Computed values

LAK ΔSCF on r²SCAN geometries predicts that a metal with a share of the trapped electrons at an O vacancy (charge 0) in amorphous InGaZnO4 (remark: not checked against measurements; a learned potential made the glass; some sites may ionize in a larger cell; some sites include a lasting rearrangement of the glass) has a Ga 2p core-level shift (CLS) averaged over 38 Ga sites and referenced to the mean Ga binding energy in the defect-free film of -0.43 eV, a Ga 2p BE shift vs. the defect-free film's Ga mean (lowest of 38 Ga sites) of -1.23 eV, a Ga 2p core-level binding energy shift relative to the Ga average in the defect-free film (maximum over 38 sites where the atom is Ga) of 0.36 eV, a 1σ scatter in ΔE_B(Ga 2p) over 38 sites where the atom is Ga of 0.34 eV, a mean Ga 2p core-level binding-energy shift over the 30 sites bonded to 3 O (relative to the Ga mean in the defect-free film) of -0.48 eV and a mean Ga 2p core-level binding-energy shift over the 7 sites bonded to 4 O (relative to the Ga mean in the defect-free film) of -0.23 eV.